{"formula": "ZrO2 with the monoclinic P21/c crystal structure", "case": "εxx = εyy = -2% referred to the polar phase's (011) plane, this phase's own lowest-energy orientation", "xc": "DFT (PBEsol)", "remark": "not checked against measurements", "shortest edge of the pseudocubic cell [Å]": 5.146, "middle edge of the pseudocubic cell [Å]": 5.152, "longest edge of the pseudocubic cell [Å]": 5.393}
{"formula": "P21/c-phase Hf0.5Zr0.5O2 with 3.12% of cation sites Gd, 3.12% of cation sites Sc and 1.56% of O sites vacant to compensate charge", "case": "zero pressure, one Hf15Zr15GdScO63 SQS", "xc": "DFT (LDA)", "remark": "not checked against measurements", "shortest edge of the pseudocubic cell [Å]": 5.083, "middle edge of the pseudocubic cell [Å]": 5.169, "longest edge of the pseudocubic cell [Å]": 5.228}
{"formula": "antiferroelectric orthorhombic (Pbca) ZrO2 doped with nitrogen at 3.12% of the anion sites and compensated by vacancies at 1.56% of the oxygen sites", "case": "Zr32O61N2 cell at its equilibrium lattice parameters", "xc": "r2SCAN+rVV10", "remark": "not checked against measurements", "shortest edge of the pseudocubic cell [Å]": 5.039, "middle edge of the pseudocubic cell [Å]": 5.105, "longest edge of the pseudocubic cell [Å]": 5.257}
{"formula": "Pca2₁ Hf0.5Zr0.5O2 with 6.25% Ce on the cation sites", "case": "epitaxially strained to the (001) plane of the polar phase at -1% biaxial strain, in its own lowest-energy orientation, single Hf15Zr15Ce2O64 SQS", "xc": "DFT (r2SCAN)", "remark": "not checked against measurements", "shortest edge of the pseudocubic cell [Å]": 5.028, "middle edge of the pseudocubic cell [Å]": 5.140, "longest edge of the pseudocubic cell [Å]": 5.233}
{"formula": "tetragonal (P42/nmc) Hf0.5Zr0.5O2 with Al on 6.25% of the cation sites, Ge on 3.12% of the cation sites and compensating vacancies on 1.56% of the O sites", "case": "stress-free, one quasi-random Zr15Hf14Al2GeO63 cell", "xc": "r2SCAN+rVV10", "remark": "not checked against measurements; the tetragonal cell is distorted, and is tetragonal only on average", "shortest edge of the pseudocubic cell [Å]": 5.047, "middle edge of the pseudocubic cell [Å]": 5.058, "longest edge of the pseudocubic cell [Å]": 5.192}
{"formula": "antipolar orthorhombic (Pbca) HfO2 with Ga on 18.8% of the cation sites and compensating vacancies on 4.69% of the O sites", "case": "stress-free, one quasi-random Hf26Ga6O61 cell", "xc": "r2SCAN+rVV10", "remark": "not checked against measurements", "shortest edge of the pseudocubic cell [Å]": 4.979, "middle edge of the pseudocubic cell [Å]": 5.025, "longest edge of the pseudocubic cell [Å]": 5.160}
{"formula": "monoclinic Sr:ZrO2 (space group P21/c) with 6.25% Sr on the cation sublattice, 3.12% compensating vacancies on the O sublattice and sequential dopant filling of adjacent cation layers perpendicular to the polar phase's c axis", "case": "Zr30Sr2O62 cell at its equilibrium lattice parameters", "xc": "hybrid DFT (HSE06)", "remark": "not checked against measurements", "shortest edge of the pseudocubic cell [Å]": 5.190, "middle edge of the pseudocubic cell [Å]": 5.215, "longest edge of the pseudocubic cell [Å]": 5.327}
{"formula": "Ca-doped, O-deficient tetragonal ZrO2 (P42/nmc) with Ca on 3.12% of cation sites and compensating vacancies on 1.56% of O sites", "case": "epitaxially strained to the (001) plane of the polar phase at -3% biaxial strain, in its own lowest-energy orientation, single Zr31CaO63 SQS", "xc": "DFT (r2SCAN)", "remark": "not checked against measurements", "shortest edge of the pseudocubic cell [Å]": 4.924, "middle edge of the pseudocubic cell [Å]": 5.129, "longest edge of the pseudocubic cell [Å]": 5.262}
{"formula": "Gd-Nb co-doped m-ZrO2 (P21/c), 6.25 cat% Gd and 6.25 cat% Nb", "case": "zero pressure, one Zr28Gd2Nb2O64 SQS", "xc": "r2SCAN+rVV10", "remark": "not checked against measurements", "shortest edge of the pseudocubic cell [Å]": 5.135, "middle edge of the pseudocubic cell [Å]": 5.247, "longest edge of the pseudocubic cell [Å]": 5.292}
{"formula": "antipolar orthorhombic (Pbca) HfO2 with Cd on 6.25% of the cation sites and compensating vacancies on 3.12% of the O sites", "case": "stress-free, one quasi-random Hf30Cd2O62 cell", "xc": "DFT (LDA)", "remark": "not checked against measurements", "shortest edge of the pseudocubic cell [Å]": 4.942, "middle edge of the pseudocubic cell [Å]": 5.037, "longest edge of the pseudocubic cell [Å]": 5.187}
{"formula": "Lu-doped, O-deficient tetragonal Hf0.5Zr0.5O2 (P42/nmc) with Lu on 6.25% of cation sites and compensating vacancies on 1.56% of O sites", "case": "epitaxially strained to the (111) plane of the polar phase at 0% biaxial strain, in its own lowest-energy orientation, single Hf15Zr15Lu2O63 SQS", "xc": "DFT (r2SCAN)", "remark": "not checked against measurements", "shortest edge of the pseudocubic cell [Å]": 5.083, "middle edge of the pseudocubic cell [Å]": 5.094, "longest edge of the pseudocubic cell [Å]": 5.199}
{"formula": "monoclinic (P21/c) Hf0.5Zr0.5O2 with Al on 12.5% of the cation sites and W on 6.25% of the cation sites", "case": "stress-free, one quasi-random Hf13Zr13Al4W2O64 cell", "xc": "DFT (PBEsol)", "remark": "not checked against measurements", "shortest edge of the pseudocubic cell [Å]": 5.068, "middle edge of the pseudocubic cell [Å]": 5.103, "longest edge of the pseudocubic cell [Å]": 5.295}
{"formula": "tetragonal (P42/nmc) HfO2 with Sn on 3.12% of the cation sites", "case": "stress-free, one quasi-random Hf31SnO64 cell", "xc": "hybrid DFT (HSE06)", "remark": "not checked against measurements", "shortest edge of the pseudocubic cell [Å]": 5.060, "middle edge of the pseudocubic cell [Å]": 5.060, "longest edge of the pseudocubic cell [Å]": 5.199}
{"formula": "cerium-doped ZrO2, antipolar orthorhombic phase (Pbca), dopant concentration 9.38% of cation sites", "case": "zero pressure, one Zr29Ce3O64 SQS", "xc": "DFT (r2SCAN)", "shortest edge of the pseudocubic cell [Å]": 5.089, "middle edge of the pseudocubic cell [Å]": 5.140, "longest edge of the pseudocubic cell [Å]": 5.294}
{"formula": "monoclinic (P21/c) Hf0.5Zr0.5O2 with Al on 6.25% of the cation sites, Gd on 6.25% of the cation sites and compensating vacancies on 3.12% of the O sites", "case": "stress-free, one quasi-random Hf14Zr14Al2Gd2O62 cell", "xc": "hybrid DFT (HSE06)", "remark": "not checked against measurements; a more distorted form of the stress-free monoclinic phase is lower", "shortest edge of the pseudocubic cell [Å]": 5.168, "middle edge of the pseudocubic cell [Å]": 5.177, "longest edge of the pseudocubic cell [Å]": 5.315}
{"formula": "P21/c-phase Hf0.5Zr0.5O2 with 6.25% of cation sites Y, 3.12% of cation sites Ge and 1.56% of O sites vacant to compensate charge", "case": "zero pressure, one Zr15Hf14Y2GeO63 SQS", "xc": "DFT (r2SCAN)", "remark": "not checked against measurements", "shortest edge of the pseudocubic cell [Å]": 5.165, "middle edge of the pseudocubic cell [Å]": 5.209, "longest edge of the pseudocubic cell [Å]": 5.330}
{"formula": "orthorhombic antipolar Hf0.5Zr0.5O2 (space group No. 61, Pbca) containing yttrium on 18.8% of its cation sites and charge-balancing oxygen vacancies on 4.69% of its O sites", "case": "zero pressure, one Hf13Zr13Y6O61 SQS", "xc": "DFT (PBEsol)", "remark": "the antipolar phase is strongly distorted; a more distorted form of the stress-free antipolar phase is lower", "shortest edge of the pseudocubic cell [Å]": 5.091, "middle edge of the pseudocubic cell [Å]": 5.135, "longest edge of the pseudocubic cell [Å]": 5.210}
{"formula": "monoclinic (P21/c) Hf0.5Zr0.5O2 with Y on 6.25% of the cation sites, Gd on 6.25% of the cation sites and compensating vacancies on 3.12% of the O sites", "case": "stress-free, one quasi-random Hf14Zr14Y2Gd2O62 cell", "xc": "r2SCAN+rVV10", "remark": "not checked against measurements", "shortest edge of the pseudocubic cell [Å]": 5.161, "middle edge of the pseudocubic cell [Å]": 5.225, "longest edge of the pseudocubic cell [Å]": 5.313}
{"formula": "tetragonal P42/nmc Hf0.5Zr0.5O2 with Ti substituting 12.5% of the cations", "case": "epitaxially strained to the (001) plane of the polar phase at +2% biaxial strain, in its own lowest-energy orientation, single Hf14Zr14Ti4O64 SQS", "xc": "r2SCAN+rVV10", "remark": "not checked against measurements; the tetragonal cell is distorted, and is tetragonal only on average", "shortest edge of the pseudocubic cell [Å]": 5.006, "middle edge of the pseudocubic cell [Å]": 5.096, "longest edge of the pseudocubic cell [Å]": 5.340}
{"formula": "tetragonal (P42/nmc) HfO2 with Y on 6.25% of the cation sites, Gd on 6.25% of the cation sites and compensating vacancies on 3.12% of the O sites", "case": "stress-free, one quasi-random Hf28Y2Gd2O62 cell", "xc": "DFT (PBEsol)", "remark": "not checked against measurements; the tetragonal cell is distorted, and is tetragonal only on average", "shortest edge of the pseudocubic cell [Å]": 5.103, "middle edge of the pseudocubic cell [Å]": 5.106, "longest edge of the pseudocubic cell [Å]": 5.128}
{"formula": "tetragonal (P42/nmc) Hf0.5Zr0.5O2 co-doped with 3.12 at.% In and 3.12 at.% Ta (cation basis)", "case": "zero pressure, one Hf15Zr15InTaO64 SQS", "xc": "hybrid DFT (HSE06)", "remark": "not checked against measurements", "shortest edge of the pseudocubic cell [Å]": 5.067, "middle edge of the pseudocubic cell [Å]": 5.068, "longest edge of the pseudocubic cell [Å]": 5.207}
{"formula": "P21/c-phase HfO2 with 12.5% of cation sites Gd, 6.25% of cation sites Si and 3.12% of O sites vacant to compensate charge", "case": "zero pressure, one Hf26Gd4Si2O62 SQS", "xc": "DFT (PBEsol)", "remark": "not checked against measurements", "shortest edge of the pseudocubic cell [Å]": 5.189, "middle edge of the pseudocubic cell [Å]": 5.206, "longest edge of the pseudocubic cell [Å]": 5.320}
{"formula": "orthorhombic antipolar HfO2 (space group No. 61, Pbca) containing barium on 3.12% of its cation sites and charge-balancing oxygen vacancies on 1.56% of its O sites", "case": "epitaxially strained to the (001) plane of the polar phase at -2% biaxial strain, in its own lowest-energy orientation, single Hf31BaO63 SQS", "xc": "DFT (PBEsol)", "remark": "not checked against measurements", "shortest edge of the pseudocubic cell [Å]": 4.920, "middle edge of the pseudocubic cell [Å]": 5.144, "longest edge of the pseudocubic cell [Å]": 5.252}
{"formula": "polar orthorhombic (Pca21) HfO2 with Sr on 3.12% of the cation sites and compensating vacancies on 1.56% of the O sites", "case": "epitaxially strained to the (111) plane of the polar phase at +2% biaxial strain, in its own lowest-energy orientation, single Hf31SrO63 SQS", "xc": "r2SCAN+rVV10", "remark": "not checked against measurements", "shortest edge of the pseudocubic cell [Å]": 5.065, "middle edge of the pseudocubic cell [Å]": 5.099, "longest edge of the pseudocubic cell [Å]": 5.290}